DFT results

Calculations on BaSr2Pd (Cmcm) with r²SCAN+rVV10 yield an exfoliation energy of 48.2 meV/Å², an exfoliation energy of 274 meV/atom, a layer states at Fermi level of 0.55 per eV per atom, a layer work function of 2.62 eV and a layer net moment of 0.54 μB per formula unit.

Calculations on Cu3Mg(OH)6Cl2 (P-3m1) with r²SCAN+rVV10 yield an exfoliation energy of 45.1 meV/Å², an exfoliation energy of 83 meV/atom, a layer ionisation energy of 5.52 eV and a layer electron affinity of 4.54 eV.

Calculations on TlSbO3 (P-31c) with r²SCAN+rVV10 yield an exfoliation energy of 17.1 meV/Å², an exfoliation energy of 42 meV/atom and a layer ionisation energy of 5.97 eV.

With r²SCAN+U+rVV10, we obtain for Cr3TeBr7 (P3m1) an exfoliation energy of 14.2 meV/Å², an exfoliation energy of 61 meV/atom and a layer step in vacuum level of 0.09 eV.

Calculations on Pt2SnS6 (C2/m) with r²SCAN+rVV10 yield an exfoliation energy of 19.4 meV/Å², an exfoliation energy of 71 meV/atom and a layer ionisation energy of 6.45 eV.

With r²SCAN+rVV10, we obtain for SnTeS4 (P2/m) an exfoliation energy of 16.6 meV/Å², an exfoliation energy of 67 meV/atom and an exfoliation energy from a better stacking of 16.9 meV/Å².

Calculations on NbS3 (P21/c) with r²SCAN+rVV10 yield an exfoliation energy of 20.9 meV/Å², an exfoliation energy of 44 meV/atom, a layer ionisation energy of 5.12 eV and a layer electron affinity of 4.47 eV.

Calculations on Ba2CuAg (R3m) with r²SCAN+rVV10 yield an exfoliation energy of 37.8 meV/Å², an exfoliation energy of 174 meV/atom, a layer states at Fermi level of 0.94 per eV per atom, a layer work function of 2.81 eV and a layer thickness between outermost nuclei of 4.18 Å.

With r²SCAN+rVV10, we obtain for Bi3B5O12 (Pnma) an exfoliation energy of 70.1 meV/Å², an exfoliation energy of 88 meV/atom and an exfoliation energy without relaxing the layer of 89.4 meV/Å².

With r²SCAN+rVV10, we obtain for NbNiSe2 (P21/c) an exfoliation energy of 24.0 meV/Å², an exfoliation energy of 70 meV/atom, a layer work function of 4.87 eV, a layer thickness between outermost nuclei of 4.20 Å and a layer spacing in the crystal of 6.64 Å.

Calculations on CsH4I3 (C2/m) with r²SCAN+rVV10 yield an exfoliation energy of 8.5 meV/Å², an exfoliation energy of 33 meV/atom, a layer ionisation energy of 6.59 eV and a layer electron affinity of 4.22 eV.

With r²SCAN+rVV10, we obtain for BaSrAuAl (R3m) an exfoliation energy of 33.5 meV/Å², an exfoliation energy of 149 meV/atom, a layer states at Fermi level of 0.33 per eV per atom, a layer step in vacuum level of 0.03 eV and a layer thickness between outermost nuclei of 4.08 Å.